Simulation summary

β-phase Ga2O3 (010) facet with a hydroxyl layer of 5.8 terminally bound and 5.8 bridge-bonded OH per nm², Ta atom (in C8H24N4Ta; bonded to 4 N, and to O of the surface) of the adsorbed product of the step O-H* + Ta(NMe2)5 → O-Ta(NMe2)4* + HNMe2, surface coverage 0.73 nm⁻² by PBEsol ΔSCF on r2SCAN+rVV10 geometries (remark: its lab check passed, but had no case like this; its calibration, in a metal, may not carry over; the product may have lower forms; less sure for a transition metal in a compound) -> EB(Ta 4f7/2) (adsorbate-free surface E_vac = 0, calibrated to one experimental line) 28.67 eV
bare θ-TaN(0001), ending in Ta, surface Ta atom (bonded to 3 N, and to O of the adsorbate; level with the adsorbate-free surface's top heavy atom; one of 6 alike) beside reacted RuO4 (split into Ru (on Ta) and 4 × O (on Ta)), surface coverage 1.12 nm⁻² by r2SCAN ΔSCF on r2SCAN+rVV10 geometries (remark: its lab check passed, but had no case like this; the surface is metastable, as it has a lower form; its calibration, in a metal, may not carry over; other products may be lower) -> Ta 4f7/2 core-level binding energy relative to EF (calibrated against one experimental peak) 23.08 eV
bare Ta(110), surface Ta atom (bonded to H and 10 Ta; level with the adsorbate-free surface's top heavy atom; one of 2 alike) beside reacted iPrOH (split into C3H7O (on Ta) and H (on Ta)), coverage 0.81 per nm² by r2SCAN ΔSCF on r2SCAN+rVV10 geometries (remark: other products may be lower) -> Ta 4f7/2 core-level binding energy relative to EF (calibrated against one experimental peak) 22.02 eV, Ta 4f7/2 chemical shift referenced to the substrate's own Ta 4f7/2 line 0.45 eV, Ta 4f7/2 BE shift from the substrate line (initial-state part only) 0.56 eV, relaxation contribution to the Ta 4f7/2 chemical shift with respect to the substrate peak -0.11 eV
bare α-Al2O3(0001), Ta atom (bonded to 5 N) of intact adsorbed Ta(NMe2)5, coverage 0.73 per nm² by PBEsol ΔSCF on r2SCAN+rVV10 geometries (remark: its lab check passed, but had no case like this; partly dissociated, with a bond stretched by over 18%; its calibration, in a metal, may not carry over; at best metastable, as a reacted form is lower; less sure for a transition metal in a compound) -> EB(Ta 4f7/2) (adsorbate-free surface E_vac = 0, calibrated to one experimental line) 30.25 eV
clean Ge(100)-p(2×2) surface with asymmetric dimers, Ta atom (in C8H24N4Ta; bonded to 4 N, and to Ge of the surface) of the adsorbed product of the step Ta(NMe2)5 → Ta(NMe2)4* + NMe2*, surface coverage 0.78 nm⁻² by PBEsol ΔSCF on r2SCAN+rVV10 geometries (remark: its lab check passed, but had no case like this; its calibration, in a metal, may not carry over; the product may have lower forms; less sure, as electrons probably drifted into a level that the hole pulls down; less sure for a transition metal in a compound) -> EB(Ta 4f7/2) (adsorbate-free surface E_vac = 0, calibrated to one experimental line) 29.13 eV
HfO2(-111) (monoclinic, clean surface), Ta atom (in C8H24N4Ta; bonded to 4 N, and to 2 O of the surface) of the adsorbed product of the step Ta(NMe2)5 → Ta(NMe2)4* + NMe2*, surface coverage 0.76 nm⁻² by HSE06 ΔSCF on r2SCAN+rVV10 geometries (remark: its lab check passed, but had no case like this; its calibration, in a metal, may not carry over; the product may have lower forms; less sure, as electrons probably drifted into a level that the hole pulls down; less sure for a transition metal in a compound) -> EB(Ta 4f7/2) (adsorbate-free surface E_vac = 0, calibrated to one experimental line) 30.85 eV